Within r²SCAN+U, monoclinic In₇V₈SbO₂₈ (#5) is found to have a shear modulus G of 41 GPa and a Young modulus of 110 GPa. tetragonal Tb₂AgZn (#123) was studied in r²SCAN+rVV10, where its shear modulus G equals 34 GPa and its Young modulus equals 89 GPa. trigonal ordered Mg₀.₈Zn₀.₂Se (#156) was studied in r²SCAN+rVV10, where its shear modulus G equals 18 GPa and its Young modulus equals 49 GPa. rhombohedral CaCu₃S₃ (#148) was studied in r2SCAN meta-GGA, where its shear modulus G equals 30 GPa and its Young modulus equals 79 GPa.